Simulation summary

| compound | space group | system | method | remark | result |
|---|---|---|---|---|---|
| orthorhombic Zn₃OH₂(OH)₂ | No. 44 | (010)-oriented surface | r²SCAN | - | surface energy 0.16 J/m2 |
| trigonal GeSi₈C₉ | No. 157 | - | r2SCAN+rVV10 | - | volume 10.5 Å³/atom |
| Pb3SnO8 | Immm | - | r²SCAN | - | energy of formation -1.18 eV/atom |
| W3Te2S4 | C2 | - | r2SCAN+rVV10 | - | energy of formation -0.62 eV/atom |
| stannite Cu₂BeSnS₄ | - | (001)-oriented surface | r²SCAN | - | ionization energy 4.85 eV |
| CaAgAsS3 | P213 | P on S's site | the study of a defect (r2SCAN, along one configuration coordinate) | - | room-temperature width of the acceptor's emission band 0.40 eV; defect's Huang-Rhys factor 14.7 |
| BiMo2O7(O3) | P21/m | - | r2SCAN+rVV10 | - | exfoliation energy 27.9 meV/Å²; exfoliation energy without the dispersion term 13.4 meV/Å² |
| orthorhombic ordered Cs₀.₅K₁.₅SiAs₂ | No. 51 | (010)-oriented surface | r2SCAN+rVV10 | the crystal distorts in a learned potential | semilocal electron affinity 1.49 eV; semilocal ionisation energy 2.38 eV |
| rhombohedral Sr₆BeTh₆F₃₀ | No. 148 | (112̄0)-oriented surface | r2SCAN+rVV10 | - | surface energy 0.80 J/m2 |
| cubic Ti₁₃Mo₄Pt₁₅N₆ | No. 221 | (110)-oriented surface | r²SCAN | - | work function 4.14 eV |
| cubic Ag₂SO₂ | No. 198 | - | r²SCAN | - | density 6.05 g/cm³; energy above competing phases 16 meV/atom |
| hexagonal Ca₂ZrO₃ | No. 194 | - | r2SCANh | - | calculated least direct gap 1.46 eV; calculated band gap with spin-orbit coupling 1.20 eV; density 4.73 g/cm³; energy above competing phases 88 meV/atom |